Within PET-OMat-S (machine-learned potential), Ag₃Au₄CdIn (P-1) (P-1 ordered phase, 67% dissimilar pairs) is found to have a formation energy per atom of -0.13 eV/atom.

CoGeF4 (C2/c) was studied in r²SCAN, where its maximum local spin moment equals 2.747 Bohr magnetons.

Ru4Ni5 (I4/mmm) was studied in MACE-MPA-0 (machine-learned potential), where its elastic stiffness coefficient c44 equals 134.8 GPa, its VRH Poisson's ratio equals 0.288, its longitudinal wave velocity of the polycrystalline aggregate equals 6.019 km s⁻¹, its v_t (polycrystal) equals 3.282 km s⁻¹ and its Θ_D (elastic) equals 470.7 K.

In₂La₂N₂PdPt (P2₁/m) was studied in PET-OMat-S (machine-learned potential), where its formation energy per atom equals -0.77 eV/atom.